DFT results

hydrogenated amorphous silicon carbonitride (SiCN:H) with 39% H (modelled as Si36N22C28H54), reaction Si-C + NH3 → Si-NH2 + H-C of one molecule with one Si-C bond, at one 1.89 Å bond picked for a low product, with the attacked Si bonded to 1 H, 1 N and 2 C, and the leaving C to 1 H and 3 Si at angles of 90°, 110° and 146° to the bond by r²SCAN+rVV10 (remark: the glass is a bond-switching model) → zero-point correction ΔE_ZPE for the intact molecule adjacent to the bond before reaction (vs. isolated molecule and pristine glass) 0.03 eV, change in zero-point energy on reaction (from the free molecule and the empty glass) 0.07 eV
organosilicate glass (SiCOH) with CH3/Si = 1/3 (Si30C10O55H30 model), reaction Si-O + HCl → Si-Cl + H-O of one molecule with one Si-O bond, at one 1.62 Å bond picked as typical, with the attacked Si bonded to 4 O, and the leaving O to 2 Si at an angle of 132° to the bond by r²SCAN+rVV10 (remark: the glass is a bond-switching model) → zero-point correction ΔE_ZPE for the intact molecule adjacent to the bond before reaction (vs. isolated molecule and pristine glass) 0.06 eV, change in zero-point energy on reaction (from the free molecule and the empty glass) 0.12 eV
fluorinated silica glass (SiOF) at 7 at.% F (simulated as Si36F8O68), reaction Si-O + NH3 → Si-NH2 + H-O of one molecule with one Si-O bond, at one 1.62 Å bond picked as typical, with the attacked Si bonded to 4 O, and the leaving O to 2 Si at an angle of 142° to the bond by r²SCAN+rVV10 (remark: the glass is a bond-switching model; other bonds change too) → zero-point correction ΔE_ZPE for the intact molecule adjacent to the bond before reaction (vs. isolated molecule and pristine glass) 0.16 eV
p-OSG (SiCOH) with 2 CH3 per 3 Si (cell composition Si27C18O45H54), reaction Si-CH3 + H2O → Si-OH + CH4 of one molecule with one Si-CH3 bond, at one 1.84 Å bond picked as typical, with the attacked Si bonded to 3 O and 1 C, and the leaving C to 3 H and 1 Si at angles of 111°, 111° and 111° to the bond by r²SCAN+rVV10 (remark: the glass is a bond-switching model) → zero-point correction ΔE_ZPE for the intact molecule adjacent to the bond before reaction (vs. isolated molecule and pristine glass) 0.08 eV, ΔZPE‡ relative to the separated gas molecule and glass host -0.03 eV, ZPE of products minus ZPE of reactants (free gas and empty glass as reactants, by-product removed to the gas phase) 0.03 eV
Si32P4O74 model of phosphosilicate glass with one phosphorus atom per eight silicon atoms, reaction Si-O + HCl → Si-Cl + H-O of one molecule with one Si-O bond, at one 1.63 Å bond picked for a low transition state, with the attacked Si bonded to 4 O, and the leaving O to 2 Si at an angle of 137° to the bond by r²SCAN+rVV10 (remark: the glass is a bond-switching model) → zero-point correction ΔE_ZPE for the intact molecule adjacent to the bond before reaction (vs. isolated molecule and pristine glass) 0.05 eV, change in zero-point energy on reaction (from the free molecule and the empty glass) 0.13 eV
non-crystalline As2Se3, reaction As-As + H2O → As-OH + H-As of one molecule with one As-As bond, at one 2.48 Å bond picked as typical, with the attacked As bonded to 2 Se and 1 As, and the leaving As to 2 Se and 1 As at angles of 87° and 88° to the bond by r²SCAN+rVV10 (remark: a learned potential made the glass) → zero-point correction ΔE_ZPE for the intact molecule adjacent to the bond before reaction (vs. isolated molecule and pristine glass) 0.07 eV, change in zero-point energy on reaction (from the free molecule and the empty glass) 0.00 eV
Si52N56H16 model of Si-rich a-SiN:H with 13% hydrogen content, reaction Si-N + H2O → Si-OH + H-N of one molecule with one Si-N bond, at one 1.73 Å bond picked as typical, with the attacked Si bonded to 1 H, 2 N and 1 Si, and the leaving N to 3 Si at angles of 108° and 127° to the bond by r²SCAN+rVV10 (remark: the glass is a bond-switching model; other bonds change too) → zero-point correction ΔE_ZPE for the intact molecule adjacent to the bond before reaction (vs. isolated molecule and pristine glass) 0.12 eV
SiBCN glass (H atomic fraction 8%, model stoichiometry Si28B24N54C8H10), reaction Si-N + H2O → Si-OH + H-N of one molecule with one Si-N bond, at one 1.84 Å bond picked for a low transition state, with the attacked Si bonded to 4 N, and the leaving N to 3 Si at angles of 108° and 129° to the bond by r²SCAN+rVV10 (remark: the glass is a bond-switching model; this glass's gap and easiest reactions may be those of defects) → zero-point correction ΔE_ZPE for the intact molecule adjacent to the bond before reaction (vs. isolated molecule and pristine glass) 0.09 eV, ΔZPE‡ relative to the separated gas molecule and glass host 0.06 eV, change in zero-point energy on reaction (from the free molecule and the empty glass) 0.14 eV
non-crystalline SiO2, reaction Si-O + H2S → Si-SH + H-O of one molecule with one Si-O bond, at one 1.62 Å bond picked as typical, with the attacked Si bonded to 4 O, and the leaving O to 2 Si at an angle of 142° to the bond by r²SCAN+rVV10 (remark: a learned potential made the glass) → zero-point correction ΔE_ZPE for the intact molecule adjacent to the bond before reaction (vs. isolated molecule and pristine glass) 0.07 eV, ΔZPE‡ relative to the separated gas molecule and glass host 0.02 eV, change in zero-point energy on reaction (from the free molecule and the empty glass) 0.14 eV
Si28B6P4O75 model of BPSG with three B and two P for every 14 Si, reaction P-O + HF → P-F + H-O of one molecule with one P-O bond, at one 1.56 Å bond picked for a low transition state, with the attacked P bonded to 4 O, and the leaving O to 1 P and 1 Si at an angle of 147° to the bond by r²SCAN+rVV10 (remark: the glass is a bond-switching model) → zero-point correction ΔE_ZPE for the intact molecule adjacent to the bond before reaction (vs. isolated molecule and pristine glass) 0.08 eV, change in zero-point energy on reaction (from the free molecule and the empty glass) 0.10 eV
amorphous SiOₓ with x = 1.5 (modelled as Si44O66), reaction Si-Si + HF → Si-F + H-Si of one molecule with one Si-Si bond, at one 2.33 Å bond picked as typical, with the attacked Si bonded to 1 O and 3 Si, and the leaving Si to 3 O and 1 Si at angles of 105°, 110° and 115° to the bond by r²SCAN+rVV10 (remark: the glass is a bond-switching model) → zero-point correction ΔE_ZPE for the intact molecule adjacent to the bond before reaction (vs. isolated molecule and pristine glass) 0.08 eV, change in zero-point energy on reaction (from the free molecule and the empty glass) 0.06 eV
SiN:H (amorphous, H content 20 at.%, model Si44N62H26), reaction Si-N + H2O → Si-OH + H-N of one molecule with one Si-N bond, at one 1.76 Å bond picked as typical, with the attacked Si bonded to 4 N, and the leaving N to 3 Si at angles of 120° and 122° to the bond by r²SCAN+rVV10 (remark: the glass is a bond-switching model) → zero-point correction ΔE_ZPE for the intact molecule adjacent to the bond before reaction (vs. isolated molecule and pristine glass) 0.12 eV
Si32C16O48H32 supercell representing OSG (SiCOH) with one CH2 bridge per three oxygen bridges, reaction Si-O + H2O → Si-OH + H-O of one molecule with one Si-O bond, at one 1.63 Å bond picked as typical, with the attacked Si bonded to 2 O and 2 C, and the leaving O to 2 Si at an angle of 145° to the bond by r²SCAN+rVV10 (remark: the glass is a bond-switching model) → zero-point correction ΔE_ZPE for the intact molecule adjacent to the bond before reaction (vs. isolated molecule and pristine glass) 0.08 eV, change in zero-point energy on reaction (from the free molecule and the empty glass) 0.11 eV
non-crystalline HfO2, reaction Hf-O + H2O → Hf-OH + H-O of one molecule with one Hf-O bond, at one 2.2 Å bond picked as typical, with the attacked Hf bonded to 6 O, and the leaving O to 4 Hf at angles of 99°, 102° and 105° to the bond by r²SCAN+rVV10 (remark: a learned potential made the glass; other bonds change too) → zero-point correction ΔE_ZPE for the intact molecule adjacent to the bond before reaction (vs. isolated molecule and pristine glass) 0.12 eV
non-crystalline Al2O3, reaction Al-O + HCl → Al-Cl + H-O of one molecule with one Al-O bond, at one 1.77 Å bond picked for a low transition state, with the attacked Al bonded to 4 O, and the leaving O to 3 Al at angles of 91° and 138° to the bond by r²SCAN+rVV10 (remark: a learned potential made the glass; other bonds change too) → zero-point correction ΔE_ZPE for the intact molecule adjacent to the bond before reaction (vs. isolated molecule and pristine glass) 0.07 eV
amorphous Si2N2O, reaction Si-N + HF → Si-F + H-N of one molecule with one Si-N bond, at one 1.75 Å bond picked as typical, with the attacked Si bonded to 1 O and 3 N, and the leaving N to 3 Si at angles of 87° and 134° to the bond by r²SCAN+rVV10 (remark: a learned potential made the glass) → zero-point correction ΔE_ZPE for the intact molecule adjacent to the bond before reaction (vs. isolated molecule and pristine glass) 0.07 eV
SiOCN glass (H atomic fraction 11%, model stoichiometry Si40O40N18C10H14), reaction Si-N + H2O → Si-OH + H-N of one molecule with one Si-N bond, at one 1.73 Å bond picked as typical, with the attacked Si bonded to 2 O, 1 N and 1 C, and the leaving N to 3 Si at angles of 116° and 118° to the bond by r²SCAN+rVV10 (remark: the glass is a bond-switching model) → zero-point correction ΔE_ZPE for the intact molecule adjacent to the bond before reaction (vs. isolated molecule and pristine glass) 0.07 eV
methyl-terminated OSG (SiCOH) with Me/Si = 1.0 (Si22C22O33H66 cell), reaction Si-CH3 + HCl → Si-Cl + CH4 of one molecule with one Si-CH3 bond, at one 1.84 Å bond picked for a low transition state, with the attacked Si bonded to 3 O and 1 C, and the leaving C to 3 H and 1 Si at angles of 111°, 111° and 112° to the bond by r²SCAN+rVV10 (remark: the glass is a bond-switching model) → zero-point correction ΔE_ZPE for the intact molecule adjacent to the bond before reaction (vs. isolated molecule and pristine glass) 0.05 eV, ΔZPE‡ relative to the separated gas molecule and glass host 0.07 eV, ZPE of products minus ZPE of reactants (free gas and empty glass as reactants, by-product removed to the gas phase) 0.07 eV
hydrogenated amorphous SiC with 42 atomic percent hydrogen (simulated as Si40C44H60), reaction Si-C + HF → Si-F + H-C of one molecule with one Si-C bond, at one 1.95 Å bond picked as typical, with the attacked Si bonded to 1 H and 3 C, and the leaving C to 4 Si at angles of 108°, 109° and 110° to the bond by r²SCAN+rVV10 (remark: the glass is a bond-switching model) → zero-point correction ΔE_ZPE for the intact molecule adjacent to the bond before reaction (vs. isolated molecule and pristine glass) 0.05 eV, change in zero-point energy on reaction (from the free molecule and the empty glass) 0.12 eV
amorphous SiCN:H with a hydrogen content of 21 at.% (simulation cell Si46N32C26H28), reaction Si-H + HF → Si-F + H2 of one molecule with one Si-H bond, at one 1.48 Å bond picked for a low product, with the attacked Si bonded to 1 H and 3 N, and the leaving H to 1 Si by r²SCAN+rVV10 (remark: the glass is a bond-switching model; this glass's gap and easiest reactions may be those of defects) → zero-point correction ΔE_ZPE for the intact molecule adjacent to the bond before reaction (vs. isolated molecule and pristine glass) 0.06 eV, ΔZPE‡ relative to the separated gas molecule and glass host -0.02 eV, ZPE of products minus ZPE of reactants (free gas and empty glass as reactants, by-product removed to the gas phase) -0.14 eV
amorphous Zn2SiO4, reaction Zn-O + H2O → Zn-OH + H-O of one molecule with one Zn-O bond, at one 1.93 Å bond picked for a low transition state, with the attacked Zn bonded to 4 O, and the leaving O to 1 Si and 2 Zn at angles of 107° and 117° to the bond by r²SCAN+rVV10 (remark: a learned potential made the glass; other bonds change too) → zero-point correction ΔE_ZPE for the intact molecule adjacent to the bond before reaction (vs. isolated molecule and pristine glass) 0.14 eV
amorphous SiO2 with one OH group to six Si (modelled as Si36O75H6), reaction Si-O + H2O → Si-OH + H-O of one molecule with one Si-O bond, at one 1.62 Å bond picked as typical, with the attacked Si bonded to 4 O, and the leaving O to 2 Si at an angle of 131° to the bond by r²SCAN+rVV10 (remark: the glass is a bond-switching model) → zero-point correction ΔE_ZPE for the intact molecule adjacent to the bond before reaction (vs. isolated molecule and pristine glass) 0.10 eV, ΔZPE‡ relative to the separated gas molecule and glass host 0.03 eV, change in zero-point energy on reaction (from the free molecule and the empty glass) 0.10 eV
hydrogen-free a-SiOC containing 9 at.% carbon (Si42C10O64 cell), reaction Si-C + H2 → Si-H + H-C of one molecule with one Si-C bond, at one 1.98 Å bond picked for a low transition state and for a low product, with the attacked Si bonded to 3 O and 1 C, and the leaving C to 4 Si at angles of 108°, 108° and 120° to the bond by r²SCAN+rVV10 (remark: the glass is a bond-switching model) → zero-point correction ΔE_ZPE for the intact molecule adjacent to the bond before reaction (vs. isolated molecule and pristine glass) 0.05 eV, change in zero-point energy on reaction (from the free molecule and the empty glass) 0.30 eV
non-crystalline Si4O5N2, reaction Si-N + H2O → Si-OH + H-N of one molecule with one Si-N bond, at one 1.75 Å bond picked for a low transition state, with the attacked Si bonded to 2 O and 2 N, and the leaving N to 3 Si at angles of 115° and 129° to the bond by r²SCAN+rVV10 (remark: a learned potential made the glass) → zero-point correction ΔE_ZPE for the intact molecule adjacent to the bond before reaction (vs. isolated molecule and pristine glass) 0.12 eV